At the r²SCAN+rVV10 on rev-vdW-DF2 geometries level, an ordered monolayer of the carboxylic acid C3H6O2 (R-COOH → RCOO* + H*, R = ethyl, H* on a surface anion) on clean AlN(10-10) surface (grafting density 2.59 molecules/nm², 2 per simulation cell) (remark: this kind of calculation missed its lab check; such changes were mostly too negative) shows a coating-induced work function change Δφ from the vacuum level shift under flat-band conditions of -1.65 eV.

According to optB88-vdW on rev-vdW-DF2 geometries, an ordered monolayer of the amine C6H7N (R-NH2 → RNH2*, R = phenyl) on pristine (111) facet of Au (grafting density 4.58 molecules/nm², 2 per simulation cell) (remark: this kind of calculation missed its lab check; such changes were mostly too negative; noisy by about 0.05 eV; without the herringbone reconstruction; no molecule is bonded to the surface) has a work function shift relative to the uncoated surface of -0.72 eV.

At the r²SCAN+rVV10 on rev-vdW-DF2 geometries level, an ordered monolayer of the thiol C12H23F3S (R-SH → RS* + ½ H2, R = 12,12,12-trifluorododecyl) on pristine (111) facet of Al (grafting density 4.15 molecules/nm², 2 per simulation cell) (remark: this kind of calculation missed its lab check; such changes were mostly too negative; a thicker slab binds a little more weakly) shows a work function shift relative to the uncoated surface of 0.82 eV.

At the r²SCAN+rVV10 on rev-vdW-DF2 geometries level, an ordered monolayer of the silanetriol C11H27NO3Si (O-H* + R-Si(OH)3 → O-Si(OH)2R* + H2O, R = 11-aminoundecyl) on OH/NH-terminated β-Si₃N₄(0001) (6.0 and 6.0 nm⁻², respectively) (grafting density 4 molecules/nm², 2 per simulation cell) (remark: this kind of calculation missed its lab check; such changes were mostly too negative; the silanes aren't cross-linked) shows a coating-induced work function change Δφ from the vacuum level shift under flat-band conditions of -1.23 eV.

At the r²SCAN+rVV10 on rev-vdW-DF2 geometries level, an ordered monolayer of the thiol C12H10S (R-SH → RS* + ½ H2, R = biphenyl-4-yl) on bare Ni(111) (3.21 molecules per nm², 1 per cell) (remark: this kind of calculation missed its lab check; such changes were mostly too negative) shows a work function shift relative to the uncoated surface of -1.28 eV.

According to r²SCAN+rVV10 on rev-vdW-DF2 geometries, an ordered monolayer of the phosphonic acid C12H11O3P (R-PO(OH)2 → RPO3H* + ½ H2, R = biphenyl-4-yl) on pristine (111) facet of Pt (grafting density 5 molecules/nm², 2 per simulation cell) (remark: this kind of calculation missed its lab check; such changes were mostly too negative; includes a rearrangement of the surface) has a work function shift relative to the uncoated surface of -2.71 eV.

According to optB88-vdW on rev-vdW-DF2 geometries, an ordered monolayer of the phosphonic acid C11H23O3P (R-PO(OH)2 → RPO3H* + ½ H2, R = undec-10-enyl) on clean TiN(100) surface (grafting density 3.2 molecules/nm², 2 per simulation cell) (remark: this kind of calculation missed its lab check; such changes were mostly too negative; noisy by about 0.05 eV) has a work function shift relative to the uncoated surface of 0.60 eV.

According to BEEF-vdW on rev-vdW-DF2 geometries, an ordered monolayer of the phosphonic acid C8H19O3P (R-PO(OH)2 → RPO3H* + H*, R = octyl, H* on a surface anion) on bare RuO2(110) (2.55 molecules per nm², 1 per cell) (remark: this kind of calculation missed its lab check; r2SCAN+rVV10's magnetism here may be an artefact; such changes were mostly too negative; without spin, though the layer may be magnetic) has a work function shift relative to the uncoated surface of -0.62 eV.

According to BEEF-vdW on rev-vdW-DF2 geometries, an ordered monolayer of the phosphonic acid C10H6F17O3P (R-PO(OH)2 → RPO3H* + ½ H2, R = 1H,1H,2H,2H-perfluorodecyl) on pristine (110) facet of Cu (grafting density 3.19 molecules/nm², 2 per simulation cell) (remark: this kind of calculation missed its lab check; such changes were mostly too negative; a thicker slab binds a little more weakly) has a work function shift relative to the uncoated surface of 0.37 eV.

According to rev-vdW-DF2, an ordered monolayer of the silanetriol C8H20O3Si (O-H* + R-Si(OH)3 → O-Si(OH)2R* + H2O, R = octyl) on hydroxylated monoclinic ZrO₂(-111) at a bridging-OH density of 4.5 nm⁻² (grafting density 4.51 molecules/nm², 2 per simulation cell) (remark: this kind of calculation missed its lab check; such changes were mostly too negative; the silanes aren't cross-linked; includes a rearrangement of the surface) has a coating-induced work function change Δφ from the vacuum level shift under flat-band conditions of 0.00 eV.

At the optB88-vdW on rev-vdW-DF2 geometries level, an ordered monolayer of the phosphonic acid C18H39O3P (R-PO(OH)2 → RPO3H* + ½ H2, R = octadecyl) on bare Ru(0001) (3.97 molecules per nm², 1 per cell) (remark: this kind of calculation missed its lab check; such changes were mostly too negative; noisy by about 0.05 eV) shows a work function shift relative to the uncoated surface of -2.52 eV.

At the BEEF-vdW on rev-vdW-DF2 geometries level, an ordered monolayer of the thiol C8H18S (R-SH → RS* + H*, R = octyl, H* on a surface anion) on clean MgO(100) surface (grafting density 3.25 molecules/nm², 2 per simulation cell) (remark: this kind of calculation missed its lab check; such changes were mostly too negative; protons moved, so the layer isn't quite the equation's product) shows a coating-induced work function change Δφ from the vacuum level shift under flat-band conditions of 0.91 eV.

According to r²SCAN+rVV10 on rev-vdW-DF2 geometries, an ordered monolayer of the thiol C8H18S (R-SH → RS* + ½ H2, R = octyl) on pristine (110) facet of Nb (grafting density 3.72 molecules/nm², 2 per simulation cell) (remark: this kind of calculation missed its lab check; such changes were mostly too negative) has a work function shift relative to the uncoated surface of -2.04 eV.

At the rev-vdW-DF2 level, an ordered monolayer of the thiol C6H6S (R-SH → RS* + H*, R = phenyl, H* on a surface anion) on bare rutile TiO2(110) (5.23 molecules per nm², 2 per cell) (remark: this kind of calculation missed its lab check; sensitive to the slab's thickness; such changes were mostly too negative; not every molecule is bonded to the surface; protons moved, so the layer isn't quite the equation's product) shows a coating-induced work function change Δφ from the vacuum level shift under flat-band conditions of -0.62 eV.

According to rev-vdW-DF2, an ordered monolayer of the phosphonic acid C12H24F3O3P (R-PO(OH)2 → RPO3H* + H*, R = 12,12,12-trifluorododecyl, H* on a surface anion) on bare rutile SnO2(110) (3.11 molecules per nm², 2 per cell) (remark: this kind of calculation missed its lab check; sensitive to the slab's thickness; such changes were mostly too negative; a proton has passed between the heads, so the equation gives their average form) has a coating-induced work function change Δφ from the vacuum level shift under flat-band conditions of -0.76 eV.

According to rev-vdW-DF2, an ordered monolayer of the silanetriol C6H7F9O3Si (O-H* + R-Si(OH)3 → O-Si(OH)2R* + H2O, R = 1H,1H,2H,2H-perfluorohexyl) on hydroxylated α-Al2O3(0001), with 15.3 bridging OH per nm² (2.56 molecules per nm², 1 per cell) (remark: this kind of calculation missed its lab check; such changes were mostly too negative; the silanes aren't cross-linked) has a coating-induced work function change Δφ from the vacuum level shift under flat-band conditions of 0.86 eV.

At the BEEF-vdW on rev-vdW-DF2 geometries level, an ordered monolayer of the alkyne C12H5F17 (R-C≡CH → RCC* + ½ H2, R = 1H,1H,2H,2H-perfluorodecyl) on clean RuAl(110) surface (grafting density 2.28 molecules/nm², 2 per simulation cell) (remark: this kind of calculation missed its lab check; r2SCAN+rVV10's magnetism here may be an artefact; such changes were mostly too negative) shows a work function shift relative to the uncoated surface of 0.05 eV.

At the r²SCAN+rVV10 on rev-vdW-DF2 geometries level, an ordered monolayer of the thiol C11H24S (R-SH → RS* + ½ H2, R = undecyl) on pristine (111) facet of Rh (grafting density 4.02 molecules/nm², 1 per simulation cell) (remark: this kind of calculation missed its lab check; such changes were mostly too negative) shows a work function shift relative to the uncoated surface of -1.53 eV.

At the optB88-vdW on rev-vdW-DF2 geometries level, an ordered monolayer of the sulfonic acid C10H5F17O3S (R-SO3H → RSO3* + H*, R = 1H,1H,2H,2H-perfluorodecyl, H* on a surface anion) on pristine m-HfO₂(001) (grafting density 3.79 molecules/nm², 1 per simulation cell) (remark: this kind of calculation missed its lab check; such changes were mostly too negative; the surface may rebuild to a lower form) shows a coating-induced work function change Δφ from the vacuum level shift under flat-band conditions of 0.26 eV.

At the optB88-vdW on rev-vdW-DF2 geometries level, an ordered monolayer of the carboxylic acid C9H18O2 (R-COOH → RCOO* + ½ H2, R = octyl) on bare CoSi2(111), ending in a Si-Co-Si trilayer (grafting density 5.47 molecules/nm², 2 per simulation cell) (remark: this kind of calculation missed its lab check; such changes were mostly too negative; noisy by about 0.05 eV; includes a rearrangement of the surface) shows a work function shift relative to the uncoated surface of -3.01 eV.

At the rev-vdW-DF2 level, an ordered monolayer of the amine C18H39N (R-NH2 → RNH2*, R = octadecyl) on pristine (111) facet of Pd (grafting density 3.81 molecules/nm², 1 per simulation cell) (remark: this kind of calculation missed its lab check; r2SCAN+rVV10's magnetism here may be an artefact; such changes were mostly too negative) shows a work function shift relative to the uncoated surface of -2.75 eV.

According to optB88-vdW on rev-vdW-DF2 geometries, an ordered monolayer of the thiol C10H5F17S (R-SH → RS* + ½ H2, R = 1H,1H,2H,2H-perfluorodecyl) on clean TiC(100) surface (grafting density 3.06 molecules/nm², 2 per simulation cell) (remark: this kind of calculation missed its lab check; such changes were mostly too negative; noisy by about 0.05 eV) has a work function shift relative to the uncoated surface of -0.12 eV.

At the r²SCAN+rVV10 on rev-vdW-DF2 geometries level, an ordered monolayer of the sulfonic acid C12H26O3S (R-SO3H → RSO3* + H*, R = dodecyl, H* on a surface anion) on bare tetragonal SrTiO3(001), SrO-ended (grafting density 4.95 molecules/nm², 3 per simulation cell) (remark: this kind of calculation missed its lab check; such changes were mostly too negative) shows a coating-induced work function change Δφ from the vacuum level shift under flat-band conditions of 2.21 eV.

According to rev-vdW-DF2, an ordered monolayer of the carboxylic acid C12H22O2 (R-COOH → RCOO* + ½ H2, R = undec-10-enyl) on pristine (110) facet of W (grafting density 4.04 molecules/nm², 2 per simulation cell) (remark: this kind of calculation missed its lab check; such changes were mostly too negative; a carboxylate has bent over, and binds through its carbon too) has a work function shift relative to the uncoated surface of -1.32 eV.

According to optB88-vdW on rev-vdW-DF2 geometries, an ordered monolayer of the alcohol C8H18O (R-OH → RO* + ½ H2, R = octyl) on pristine (111) facet of Ag (grafting density 3.97 molecules/nm², 2 per simulation cell) (remark: this kind of calculation missed its lab check; such changes were mostly too negative; noisy by about 0.05 eV) has a work function shift relative to the uncoated surface of -0.79 eV.

According to r²SCAN+rVV10 on rev-vdW-DF2 geometries, an ordered monolayer of the amine C18H39N (R-NH2 → RNH2*, R = octadecyl) on pristine (110) facet of Ta (grafting density 5.21 molecules/nm², 2 per simulation cell) (remark: this kind of calculation missed its lab check; such changes were mostly too negative) has a work function shift relative to the uncoated surface of -3.25 eV.